1. an adlayer of CH3O on Si-terminated HfSi(210) (axes b < c < a), 1.07 nm² cell: RPBE//rev-vdW-DF2 (remark: not checked against measurements; the surface itself rearranges; at best metastable in rev-vdW-DF2) average formation energy ΔE_form per adsorbed species at 10.3 adsorbates/nm², with gaseous CH4, H2O and H2 as references 1.15 eV
2. gas-phase reaction Hf(NEt2)4 → HfH(NEt2)3 + EtN=CHMe: ωB97M(2)//PBE0-D3(BJ) (remark: not checked against measurements) ΔH‡_298K for a single step 165.6 kJ/mol
3. bixbyite indium oxide, lead substitutional on indium, charge +1, on the In site with 6 O at 2.13 to 2.23 Å, atom: O with 1 Pb at 2.14 Å and 3 In at 2.21 to 2.26 Å, 2.1 Å from the defect: HSE06 ΔSCF on r2SCAN geometries (remark: such values missed their lab check) change in oxygen 1s binding energy from its perfect-crystal value 0.66 eV
4. pristine monoclinic HfO2(001), O atom (in OH; bonded to H, and to 2 Hf of the surface) of reacted acetic acid (split into C2H3O (on Hf and O) and OH (on Hf)), surface concentration Γ = 0.95 nm⁻²: PBEsol ΔSCF on r2SCAN+rVV10 geometries (remark: not checked against measurements; the surface is metastable, as it has a lower form; other products may be lower) ΔBE(O 1s) vs. O bonded to H and C in AcOH(g) -2.95 eV
5. unsupported (001) nanosheet comprising 6 cationic layers of t-ZrO2 (P42/nmc), 2 oxygen per 26 Å² of each face exchanged for 2 fluorine apiece, indices for lattice parameters 3.6, 3.6 and 5.2 Å: r2SCAN+rVV10 (remark: not checked against measurements; it may have no barrier to the lower form; only metastable) cation interlayer distance d_1,2, counted from the higher-vacuum-level face 2.789 angstrom, cation interlayer distance d_2,3, counted from the higher-vacuum-level face 2.552 angstrom, cation interlayer distance d_3,4, counted from the higher-vacuum-level face 2.558 angstrom, cation interlayer distance d_4,5, counted from the higher-vacuum-level face 2.558 angstrom, cation interlayer distance d_5,6, counted from the higher-vacuum-level face 2.788 angstrom
6. OH- and NH-terminated β-Si3N4(0001) (6.0 OH/nm², 6.0 NH/nm²), reaction O-[C3H9Si]* + MoCl5 → O-MoCl4* + [C3H9Si]Cl at a full inhibitor layer of (dimethylamino)trimethylsilane (bound by SiMe3(NMe2) + H* → SiC3H9* + C2H7N; 2.0 per nm²), 1.50 nm² surface unit cell, gas-phase pressure of 10 Pa: transition-state theory on rev-vdW-DF2//r2SCAN+rVV10 (remark: not checked against measurements; from a constrained structure, not a true saddle; the slab has a lower form; with estimated vibrations) log10 of the rate constant from the adsorbed state in s⁻¹ at 400 °C -2.8
7. wurtzite Al0.83Sc0.17N with La on 4.17% of the cation sites, stress-free, one quasi-random Al38Sc8La2N48 cell: DFT-PBEsol κ⊥ (static, perpendicular to c, fixed strain) 10.08, static dielectric constant along c at fixed strain 12.56
8. Ge(100)-(2×1), with one OH and one H on each dimer, and every OH on the same side of the row, gain peak (mostly the antisymmetric C-H stretch of CH3 bonded to C; the lower in wavenumber of 2 such) in the infrared difference spectrum (after less before, reacting groups only, field normal to the surface, 20 cm-1 line width) of the step O-H* + Hf(NEtMe)4 → O-Hf(NEtMe)3* + HNEtMe, 1.3 nm² cell: r2SCAN+rVV10 (remark: the product may have lower forms) band position (harmonic approximation) 3058 1/cm